When an In atom (with a share of the trapped electrons; neighbours O at 2.06, 2.07, 2.19 and 2.23 Å; nearest metal In at 2.99 Å; 3.21 Å from the defect) at interstitial H (charge -1; as a hydroxyl; nearest metals In at 2.6 Å, In at 2.7 Å, In at 2.7 Å, In at 3.2 Å and In at 3.2 Å) in amorphous In₂O₃ is calculated with HSE06 ΔSCF on r2SCAN geometries (remark: not checked against measurements; a learned potential made the glass; it may ionize in a larger cell; metals trap two of the electrons, and in HSE06 such forms are almost never as stable as charge +1; includes a lasting rearrangement of the glass; without the cell's charged background, about 0.2 eV higher per unit of positive charge), the In 3d XPS binding energy shift vs. the mean over In atoms in the defect-free film is -0.62 eV.
We ran HSE06 ΔSCF on r2SCAN geometries on an In atom (with a share of the trapped electrons; neighbours O at 2.07, 2.11, 2.16 and 2.29 Å; nearest metal Zn at 2.69 Å; 2.02 Å from the defect) at an O vacancy (charge 0; the missing O was bonded to 2 In and 2 Zn; nearest metals Zn at 1.7 Å, In at 1.8 Å, In at 2.0 Å, Zn at 2.4 Å and Zn at 3.1 Å) in a-InGaZnO (In:Ga:Zn = 5:1:6) (remark: not checked against measurements; a learned potential made the glass) and found that its In 3d XPS binding energy shift vs. the mean over In atoms in the defect-free film is 0.09 eV.
We ran r2SCAN ΔSCF on an In atom (neighbours O at 2.05, 2.08, 2.13, 2.20 and 2.26 Å; nearest metal Zn at 3.10 Å; 2.15 Å from the defect) at an O vacancy (charge +2; the missing O was bonded to 2 In, 1 Ga and 1 Zn; nearest metals Ga at 2.0 Å, Zn at 2.0 Å, In at 2.2 Å, In at 2.7 Å and In at 2.8 Å) in low-density amorphous structure of InGaZnO₄ at 5.53 grams per cubic centimetre (remark: not checked against measurements; a learned potential made the glass; without the cell's charged background, about 0.2 eV higher per unit of positive charge) and found that its In 3d XPS binding energy shift vs. the mean over In atoms in the defect-free film is 0.59 eV.
We ran HSE06 ΔSCF on r2SCAN geometries on an In atom (with a share of the trapped electrons; neighbours O at 2.14, 2.21, 2.33 and 2.42 Å; nearest metal Zn at 2.57 Å; 2.78 Å from the defect) at interstitial H (charge -1; as a hydroxyl; nearest metals Ga at 2.5 Å, Ga at 2.6 Å, Zn at 2.6 Å, In at 2.8 Å and Ga at 2.8 Å) in a-InGaZnO (In:Ga:Zn = 1:2:1) (remark: not checked against measurements; a learned potential made the glass; it may ionize in a larger cell; metals trap two of the electrons, and in HSE06 such forms are almost never as stable as charge +1; without the cell's charged background, about 0.2 eV higher per unit of positive charge) and found that its In 3d XPS binding energy shift vs. the mean over In atoms in the defect-free film is -0.99 eV.
We ran r2SCAN ΔSCF on the In-Sb pair (In(Sn)–Sb(Sn)) in tetragonal rutile SnO₂ (charge 0, atom: In with 6 O at 2.11 to 2.19 Å, part of the defect) (remark: such values missed their lab check, which had only other elements) and found that its In 3d core-level shift with respect to In_Sn in the -1 charge state is 0.52 eV, its initial-state term of ΔEB(In 3d) (reference: In on the Sn site, defect charge -1) is 0.53 eV and its final-state screening term in ΔEB(In 3d) relative to In_Sn(q = -1) is -0.01 eV.
We ran r2SCAN ΔSCF on an In atom (neighbours O at 1.99, 2.03, 2.10 and 2.13 Å; nearest metal Zn at 3.16 Å; 2.36 Å from the defect) at an O vacancy (charge +2; the missing O was bonded to 1 In, 1 Ga and 2 Zn; nearest metals Zn at 2.1 Å, Zn at 2.2 Å, In at 2.4 Å, Ga at 2.5 Å and In at 3.0 Å) in a-InGaZnO (In:Ga:Zn = 2:1:3) (remark: not checked against measurements; a learned potential made the glass; without the cell's charged background, about 0.2 eV higher per unit of positive charge) and found that its In 3d XPS binding energy shift vs. the mean over In atoms in the defect-free film is 0.06 eV.
We ran r2SCAN ΔSCF on an In atom (with a share of the trapped electrons; neighbours O at 2.08, 2.11, 2.24 and 2.27 Å; nearest metal In at 2.81 Å; 5.21 Å from the defect) at interstitial H (charge -1; as a hydroxyl; nearest metals In at 2.6 Å, In at 2.6 Å, Ga at 2.7 Å, Zn at 2.8 Å and In at 3.1 Å) in a-InGaZnO (In:Ga:Zn = 3:1:2) (remark: not checked against measurements; a learned potential made the glass; it may ionize in a larger cell; metals trap two of the electrons, and in HSE06 such forms are almost never as stable as charge +1; without the cell's charged background, about 0.2 eV higher per unit of positive charge) and found that its In 3d XPS binding energy shift vs. the mean over In atoms in the defect-free film is -0.25 eV.
When an In atom (neighbours O at 2.10, 2.11, 2.15, 2.27 and 2.34 Å; H at 1.89 Å; nearest metal Zn at 2.93 Å; 1.89 Å from the defect) at interstitial H (charge -1; as H on metal; nearest metals In at 1.9 Å, In at 1.9 Å, In at 2.4 Å, Zn at 2.7 Å and In at 3.0 Å) in amorphous In-Ga-Zn oxide (In:Ga:Zn = 10:1:1) is calculated with LAK ΔSCF on r2SCAN geometries (remark: not checked against measurements; a learned potential made the glass; usually not the lowest form at this charge; without the cell's charged background, about 0.2 eV higher per unit of positive charge), the In 3d XPS binding energy shift vs. the mean over In atoms in the defect-free film is -0.43 eV.
We ran PBEsol ΔSCF on HSE06 geometries on an In atom (bonded to 4 As at 2.65 to 2.68 Å; 2.6 Å into the In0.5Ga0.5As from the interface) in a stack of In₀.₅Ga₀.₅As(110) with an overlayer of Al₂O₃ (remark: atoms' shifts narrowly missed their lab check; one small model of the interface; the alloy is an ordered stand-in) and found that its In 3d core-electron binding energy shift (ΔCEBE), with the In₀.₅Ga₀.₅As interior average set to zero is 0.01 eV, its In 3d XPS shift (initial-state part, referenced to the average peak position inside the In₀.₅Ga₀.₅As) is -0.02 eV and its final-state (relaxation) component of the In 3d chemical shift referenced to the mean peak position inside the In₀.₅Ga₀.₅As is 0.03 eV.
We ran LAK ΔSCF on r2SCAN geometries on an In atom (neighbours O at 2.15, 2.16, 2.16, 2.28 and 2.35 Å; H at 1.93 Å; nearest metal Ga at 3.14 Å; 1.93 Å from the defect) at an O vacancy holding two H (charge +2; as one H on metal and a hydroxyl; the missing O was bonded to 4 In; nearest metals In at 2.1 Å, In at 2.3 Å, In at 2.6 Å, In at 2.6 Å and In at 3.3 Å) in amorphous In-Ga-Zn oxide (In:Ga:Zn = 4:2:3) (remark: not checked against measurements; a learned potential made the glass; without the cell's charged background, about 0.2 eV higher per unit of positive charge) and found that its In 3d XPS binding energy shift vs. the mean over In atoms in the defect-free film is 0.22 eV.
When an In atom (with a share of the trapped electrons; neighbours O at 2.32, 2.33, 2.38, 2.43 and 2.61 Å; nearest metal In at 3.11 Å; 3.54 Å from the defect) at interstitial H (charge -1; as a hydroxyl; nearest metals Ga at 2.5 Å, In at 2.6 Å, Ga at 2.7 Å, In at 2.7 Å and In at 3.5 Å) in amorphous In-Ga oxide (In:Ga = 1:2) is calculated with HSE06 ΔSCF on r2SCAN geometries (remark: not checked against measurements; a learned potential made the glass; metals trap two of the electrons, and in HSE06 such forms are almost never as stable as charge +1; includes a lasting rearrangement of the glass; without the cell's charged background, about 0.2 eV higher per unit of positive charge), the In 3d XPS binding energy shift vs. the mean over In atoms in the defect-free film is -0.35 eV.
When an In atom (with a share of the trapped electrons; neighbours O at 2.20, 2.21, 2.31, 2.34 and 2.39 Å; nearest metal Zn at 2.95 Å; 2.98 Å from the defect) at interstitial H (charge -1; as a hydroxyl; nearest metals Zn at 2.4 Å, Zn at 2.4 Å, Zn at 2.5 Å, Ga at 2.8 Å and In at 3.0 Å) in amorphous In-Ga-Zn oxide (In:Ga:Zn = 1:1:2) is calculated with LAK ΔSCF on r2SCAN geometries (remark: not checked against measurements; a learned potential made the glass; it may ionize in a larger cell; metals trap two of the electrons, and in HSE06 such forms are almost never as stable as charge +1; without the cell's charged background, about 0.2 eV higher per unit of positive charge), the In 3d XPS binding energy shift vs. the mean over In atoms in the defect-free film is -0.25 eV.